When an O atom (bonded to 2 In and 2 Zn; 3.04 Å from the defect) at an O vacancy (charge +2; the missing O was bonded to 2 In and 1 Zn; nearest metals In at 2.3 Å, In at 2.5 Å, Zn at 2.8 Å, Ga at 2.9 Å and Ga at 3.0 Å) in amorphous indium gallium zinc oxide with an atomic ratio of In:Ga:Zn = 2:1:3 is calculated with HSE06 on r2SCAN geometries (remark: such values missed their lab check; a learned potential made the glass), the C_Q (e²qQ/h) of ¹⁷O is 4.09 MHz.
When an O atom (bonded to 3 Ga; 2.74 Å from the defect) at interstitial H (charge -1; as H on metal; nearest metals Ga at 1.5 Å, Ga at 2.6 Å, Ga at 2.9 Å, In at 2.9 Å and Ga at 3.0 Å) in amorphous In-Ga oxide (In:Ga = 1:1) is calculated with r²SCAN (remark: such values missed their lab check; a learned potential made the glass; usually not the lowest form at this charge; includes a lasting rearrangement of the glass), the C_Q (e²qQ/h) of ¹⁷O is 4.43 MHz and the ηQ is 0.28.
When an O atom (bonded to 1 In and 2 Ga; 3.50 Å from the defect) at an O vacancy holding one H (charge +1; as H on metal; the missing O was bonded to 2 Ga and 1 Zn; nearest metals Ga at 1.7 Å, Ga at 1.7 Å, Zn at 2.6 Å, Ga at 3.5 Å and Zn at 3.5 Å) in amorphous In-Ga-Zn oxide (In:Ga:Zn = 2:3:1) is calculated with LAK on r2SCAN geometries (remark: such values missed their lab check; a learned potential made the glass; includes a lasting rearrangement of the glass), the C_Q (e²qQ/h) of ¹⁷O is -3.49 MHz.
We ran HSE06 on r2SCAN geometries on an O atom (bonded to 3 In and 1 Ga; 2.54 Å from the defect) at an O vacancy with one H 2.6 Å away (charge -1; as H on metal; the missing O was bonded to 3 In; the metals nearest to the vacant site are In at 1.7 Å, In at 1.8 Å, In at 2.3 Å, In at 3.1 Å and Ga at 3.4 Å) in amorphous indium gallium zinc oxide with an atomic ratio of In:Ga:Zn = 2:1:1 (remark: such values missed their lab check; a learned potential made the glass; it may ionize in a larger cell; metals trap two of the electrons, and in HSE06 such forms are almost never as stable as charge +1) and found that its C_Q (e²qQ/h) of ¹⁷O is 2.13 MHz.
When an O atom (bonded to 1 Ga and 2 Zn; 3.09 Å from the defect) at an O vacancy holding two H (charge +2; as one H on metal and a hydroxyl; the missing O was bonded to 4 Zn; nearest metals Zn at 1.9 Å, Zn at 2.0 Å, Zn at 2.4 Å, Zn at 2.7 Å and Zn at 3.5 Å) in gallium zinc oxide (amorphous, 1 Ga per 5 Zn) is calculated with LAK on r2SCAN geometries (remark: such values missed their lab check; a learned potential made the glass), the C_Q (e²qQ/h) of ¹⁷O is 4.91 MHz.
We ran r²SCAN on an O atom (bonded to 2 Ga and 1 Zn; 3.18 Å from the defect) at interstitial H (charge -1; as H on metal; nearest metals Zn at 1.7 Å, Ga at 1.7 Å, Ga at 2.8 Å, Ga at 3.0 Å and Ga at 3.4 Å) in gallium zinc oxide (amorphous, 2 Ga per 1 Zn) (remark: such values missed their lab check; a learned potential made the glass; usually not the lowest form at this charge) and found that its C_Q (e²qQ/h) of ¹⁷O is 5.30 MHz and its ηQ is 0.30.
We ran LAK on r2SCAN geometries on an O atom (bonded to 3 Ga; 3.73 Å from the defect) at an O vacancy holding one H (charge -1; as H on metal; the missing O was bonded to 3 Ga; nearest metals Ga at 1.7 Å, Ga at 1.9 Å, Ga at 2.1 Å, Ga at 3.1 Å and Ga at 3.3 Å) in am-Ga2O3 (remark: such values missed their lab check; a learned potential made the glass; metals trap two of the electrons; includes a lasting rearrangement of the glass) and found that its C_Q (e²qQ/h) of ¹⁷O is 4.52 MHz.
When an O atom (bonded to 2 In and 2 Zn; 2.92 Å from the defect) at an O vacancy with one H 3.2 Å away (charge -1; as H on metal; the missing O was bonded to 4 Zn; the metals nearest to the vacant site are Zn at 1.5 Å, Zn at 1.6 Å, Zn at 2.0 Å, Zn at 2.7 Å and Zn at 3.2 Å) in indium zinc oxide (amorphous, 1 In per 3 Zn) is calculated with r²SCAN (remark: such values missed their lab check; a learned potential made the glass; it may ionize in a larger cell; metals trap two of the electrons, and in HSE06 such forms are almost never as stable as charge +1), the C_Q (e²qQ/h) of ¹⁷O is 2.98 MHz and the ηQ is 0.14.
We ran HSE06 on r2SCAN geometries on an O atom (bonded to 2 In and 1 Ga at 1.84 to 2.08 Å) in indium gallium oxide (amorphous, 2 In per 1 Ga) (defect-free, quenched sample 6) (remark: such values missed their lab check; a learned potential made the glass) and found that its C_Q (e²qQ/h) of ¹⁷O is 5.45 MHz.
We ran r²SCAN on an O atom (bonded to 1 Ga and 2 Zn at 1.81 to 1.99 Å) in amorphous Ga-Zn oxide (Ga:Zn = 1:1) (defect-free, quenched sample 6) (remark: such values missed their lab check; a learned potential made the glass) and found that its C_Q (e²qQ/h) of ¹⁷O is 5.12 MHz and its ηQ is 0.47.
We ran r²SCAN on an O atom (neighbours Ga at 1.82 Å (which has 4 O), Ga at 1.88 Å (5 O), In at 2.10 Å (5 O); 3.81 Å from the defect) at an O vacancy holding one H (charge -1; as H on metal; the missing O was bonded to 2 In, 1 Ga and 1 Zn; nearest metals Zn at 1.8 Å, Ga at 2.0 Å, In at 2.2 Å, In at 2.6 Å and In at 3.3 Å) in amorphous indium gallium zinc oxide with an atomic ratio of In:Ga:Zn = 3:2:1 (remark: such values missed their lab check; a learned potential made the glass; it may ionize in a larger cell; metals trap two of the electrons, and in HSE06 such forms are almost never as stable as charge +1; includes a lasting rearrangement of the glass) and found that its C_Q (e²qQ/h) of ¹⁷O is 5.42 MHz and its ηQ is 0.31.
We ran r²SCAN on an O atom (bonded to 3 In at 2.04 to 2.07 Å) in amorphous indium gallium zinc oxide with an atomic ratio of In:Ga:Zn = 2:1:2 (defect-free, quenched sample 5) (remark: such values missed their lab check; a learned potential made the glass) and found that its C_Q (e²qQ/h) of ¹⁷O is 4.54 MHz and its ηQ is 0.35.
When an O atom (bonded to 3 Ga and 1 Zn; to 3 Ga without the defect; 2.32 Å from the defect) at an O vacancy (charge +2; the missing O was bonded to 2 Ga and 1 Zn; nearest metals Ga at 1.8 Å, Zn at 2.4 Å, Ga at 2.5 Å, Ga at 3.2 Å and Ga at 3.5 Å) in gallium zinc oxide (amorphous, 5 Ga per 1 Zn) is calculated with r²SCAN (remark: such values missed their lab check; a learned potential made the glass), the C_Q (e²qQ/h) of ¹⁷O is 3.58 MHz and the ηQ is 0.36.
When an O atom (bonded to 1 In and 2 Ga; 2.19 Å from the defect) at interstitial H (charge +1; as a hydroxyl; nearest metals Ga at 2.5 Å, In at 2.6 Å, Ga at 2.6 Å, In at 2.6 Å and Ga at 2.7 Å) in indium gallium oxide (amorphous, 1 In per 5 Ga) is calculated with LAK on r2SCAN geometries (remark: such values missed their lab check; a learned potential made the glass), the C_Q (e²qQ/h) of ¹⁷O is 4.67 MHz.
We ran LAK on r2SCAN geometries on an O atom (bonded to 2 In and 1 Ga; 3.35 Å from the defect) at an O vacancy holding one H (charge +1; as H on metal; the missing O was bonded to 2 In and 1 Ga; nearest metals Ga at 2.0 Å, In at 2.3 Å, In at 2.7 Å, Zn at 3.7 Å and Ga at 3.8 Å) in amorphous indium gallium zinc oxide with an atomic ratio of In:Ga:Zn = 10:1:1 (remark: such values missed their lab check; a learned potential made the glass) and found that its C_Q (e²qQ/h) of ¹⁷O is 4.64 MHz.
When an O atom (bonded to 4 In at 2.17 to 2.37 Å) in am-In2O3 (defect-free, quenched sample 5) is calculated with HSE06 on r2SCAN geometries (remark: such values missed their lab check; a learned potential made the glass), the C_Q (e²qQ/h) of ¹⁷O is -3.00 MHz.
When an O atom (bonded to 4 Zn; 2.88 Å from the defect) at an O vacancy with one H 3.9 Å away (charge -1; as H on metal; the missing O was bonded to 4 Zn; the metals nearest to the vacant site are Zn at 1.6 Å, Zn at 1.8 Å, Zn at 1.9 Å, Zn at 2.1 Å and Zn at 2.9 Å) in gallium zinc oxide (amorphous, 1 Ga per 2 Zn) is calculated with r²SCAN (remark: such values missed their lab check; a learned potential made the glass; it may ionize in a larger cell; metals trap two of the electrons, and in HSE06 such forms are almost never as stable as charge +1), the C_Q (e²qQ/h) of ¹⁷O is 2.08 MHz and the ηQ is 0.83.
When an O atom (bonded to 1 Ga and 2 Zn; 2.91 Å from the defect) at interstitial H (charge -1; as H on metal; nearest metals Zn at 1.7 Å, In at 2.0 Å, In at 2.8 Å, Zn at 3.1 Å and Ga at 3.4 Å) in amorphous indium gallium zinc oxide with an atomic ratio of In:Ga:Zn = 1:1:2 is calculated with LAK on r2SCAN geometries (remark: such values missed their lab check; a learned potential made the glass; usually not the lowest form at this charge), the C_Q (e²qQ/h) of ¹⁷O is 3.99 MHz.
We ran r²SCAN on an O atom (bonded to 1 In and 2 Ga; 3.66 Å from the defect) at interstitial H (charge +1; as a hydroxyl; nearest metals Ga at 2.2 Å, In at 2.6 Å, In at 2.6 Å, In at 2.7 Å and In at 2.7 Å) in indium gallium oxide (amorphous, 3 In per 1 Ga) (remark: such values missed their lab check; a learned potential made the glass) and found that its C_Q (e²qQ/h) of ¹⁷O is 4.89 MHz and its ηQ is 0.58.
When an O atom (bonded to 2 In and 1 Ga; to 3 In without the defect; 2.54 Å from the defect) at an O vacancy holding one H (charge -1; as H on metal; the missing O was bonded to 1 In and 2 Ga; nearest metals Ga at 1.9 Å, Ga at 1.9 Å, Zn at 3.0 Å, Ga at 3.1 Å and Ga at 3.2 Å) in amorphous indium gallium zinc oxide with an atomic ratio of In:Ga:Zn = 1:2:1 is calculated with HSE06 on r2SCAN geometries (remark: such values missed their lab check; a learned potential made the glass; it may ionize in a larger cell; metals trap two of the electrons, and in HSE06 such forms are almost never as stable as charge +1; includes a lasting rearrangement of the glass), the C_Q (e²qQ/h) of ¹⁷O is -6.13 MHz.
We ran r²SCAN on an O atom (bonded to 1 In, 1 Ga and 2 Zn at 1.92 to 2.25 Å) in amorphous indium gallium zinc oxide with an atomic ratio of In:Ga:Zn = 1:3:6 (defect-free, quenched sample 6) (remark: such values missed their lab check; a learned potential made the glass; the sign means little, as η is near 1) and found that its C_Q (e²qQ/h) of ¹⁷O is -2.42 MHz and its ηQ is 0.98.
We ran r²SCAN on an O atom (bonded to 2 In and 2 Zn; 3.00 Å from the defect) (the higher in coupling of 2 such) at an O vacancy holding one H (charge +1; as H on metal; the missing O was bonded to 2 In and 2 Zn; nearest metals In at 1.9 Å, Zn at 2.0 Å, Zn at 2.2 Å, In at 3.0 Å and Ga at 3.0 Å) in amorphous indium gallium zinc oxide with an atomic ratio of In:Ga:Zn = 1:1:4 (remark: such values missed their lab check; a learned potential made the glass) and found that its C_Q (e²qQ/h) of ¹⁷O is 3.38 MHz and its ηQ is 0.72.
When an O atom (bonded to 4 In; 1.92 Å from the defect) at an O vacancy (charge +2; the missing O was bonded to 3 In and 1 Zn; nearest metals In at 2.0 Å, Zn at 2.2 Å, In at 2.4 Å, In at 2.5 Å and In at 3.5 Å) in indium zinc oxide (amorphous, 1 In per 1 Zn) is calculated with r²SCAN (remark: such values missed their lab check; a learned potential made the glass), the C_Q (e²qQ/h) of ¹⁷O is -2.81 MHz and the ηQ is 0.47.
When an O atom (bonded to 2 In and 1 Ga; 2.48 Å from the defect) at interstitial H (charge +1; as a hydroxyl; nearest metals Ga at 2.3 Å, Ga at 2.4 Å, In at 2.5 Å, Ga at 3.0 Å and In at 3.0 Å) in indium gallium oxide (amorphous, 1 In per 2 Ga) is calculated with LAK on r2SCAN geometries (remark: such values missed their lab check; a learned potential made the glass), the C_Q (e²qQ/h) of ¹⁷O is -3.71 MHz.